First-principles data

## Zn4Te3Se (I-42m)
the study of doping limits (r2SCAN+rVV10, against HSE06's band edges) results
p-type doping limit above the valence-band top: -0.53 eV
n-type doping limit below the conduction-band bottom: 0.30 eV

## CdGa4As4S (I-4)
the study of doping limits (r2SCAN, against HSE06's band edges) results
p-type doping limit above the valence-band top: 0.56 eV
n-type doping limit below the conduction-band bottom: 0.47 eV

## Bi2S6O21 (P-1)
the study of doping limits (r2SCAN, against HSE06's band edges) results
p-type doping limit above the valence-band top: 1.32 eV

## SmBiS3 (Pnma)
the study of doping limits (r2SCAN+rVV10, against HSE06's band edges) results
p-type doping limit above the valence-band top: 0.29 eV
n-type doping limit below the conduction-band bottom: 0.42 eV

## CdSb2O6 (P-31m)
the study of doping limits (r2SCAN, against HSE06's band edges) results
p-type doping limit above the valence-band top: 1.66 eV

## MoO3-II (P2_1/m)
the study of doping limits (r2SCAN+rVV10, against HSE06's band edges) results
p-type doping limit above the valence-band top: 1.41 eV

## chalcopyrite CuGaTe2 (I-42d)
the study of doping limits (r2SCAN, against HSE06's band edges) results
p-type doping limit above the valence-band top: -0.38 eV
n-type doping limit below the conduction-band bottom: 0.61 eV

## LiNbO3-type MgSnO3
the study of doping limits (r2SCAN, against HSE06's band edges) results
p-type doping limit above the valence-band top: 2.00 eV
n-type doping limit below the conduction-band bottom: -0.27 eV

## La2MgTiO6 (P21/c)
the study of doping limits (r2SCAN, against HSE06's band edges) results
p-type doping limit above the valence-band top: 1.58 eV
n-type doping limit below the conduction-band bottom: 0.31 eV

## CuGePS (Pca2_1)
the study of doping limits (r2SCAN+rVV10, against HSE06's band edges) results
p-type doping limit above the valence-band top: -0.54 eV
n-type doping limit below the conduction-band bottom: 0.16 eV
lower doping limit: -0.54 eV

## Cd4TeSe3 (I-42m)
the study of doping limits (r2SCAN+rVV10, against HSE06's band edges) results
p-type doping limit above the valence-band top: -0.06 eV
n-type doping limit below the conduction-band bottom: -0.77 eV
lower doping limit: -0.77 eV

## CuTaS3 (Pnma)
the study of doping limits (r2SCAN+rVV10, against HSE06's band edges) results
p-type doping limit above the valence-band top: -0.19 eV
n-type doping limit below the conduction-band bottom: -0.82 eV